HgGaBr4 (P-1), at 4.5 GPa
functional: PET-MAD-S 1.6+D3(BJ) (machine-learned potential)
lowest ω_opt(Γ) (< 0 if imaginary): 26.89 1/cm

AlMn3V2 (Cmmm, no. 65), uniaxial strain ∥ [100]: +1.6%
functional: GGA-PBEsol
remark: doubtful
lowest ω_opt(Γ) (< 0 if imaginary): 179.7 1/cm

IrCaNaH6 (F-43m, no. 216)
functional: LDA
lowest ω_opt(Γ) (< 0 if imaginary): 171.6 1/cm
mean high-frequency relative permittivity: 4.238
isotropically averaged refractive index n(λ → ∞): 2.059
optical birefringence (extraordinary minus ordinary): 0.000

NbTa2CN2 (Ama2, no. 40)
functional: SevenNet-l3i5 (machine-learned potential)
lowest ω_opt(Γ) (< 0 if imaginary): 103.9 1/cm

In2AgSn2 (P-3m1)
functional: PET-OMAD-S (machine-learned potential)
lowest ω_opt(Γ) (< 0 if imaginary): 50.56 1/cm

Ge5S4Te (I-4m2, no. 119)
functional: GGA-PBEsol
lowest ω_opt(Γ) (< 0 if imaginary): -64.83 1/cm

PtTa5 (C2/m, no. 12)
functional: PET-MAD-S 1.6 (machine-learned potential)
lowest ω_opt(Γ) (< 0 if imaginary): 87.88 1/cm

HgBa2O2Br2 (C2/m, no. 12), uniaxial strain ∥ [001]: +1.2%
functional: r2SCAN+D4
lowest ω_opt(Γ) (< 0 if imaginary): 63.71 1/cm
mean high-frequency relative permittivity: 3.637
isotropically averaged refractive index n(λ → ∞): 1.907

Al2ZnCr (I-4m2, no. 119)
functional: PET-OMat-S (machine-learned potential)
lowest ω_opt(Γ) (< 0 if imaginary): 175.3 1/cm

ZnSn2HgTe4 (C2/m, no. 12)
functional: r²SCAN
lowest ω_opt(Γ) (< 0 if imaginary): 35.96 1/cm

Co4MnSc (F-43m, no. 216), fixed YMnCo4 cell
functional: r²SCAN
lowest ω_opt(Γ) (< 0 if imaginary): 138.2 1/cm

Cd3BeSeTe3 (R3m, no. 160)
functional: SevenNet-0 (machine-learned potential)
lowest ω_opt(Γ) (< 0 if imaginary): 22.46 1/cm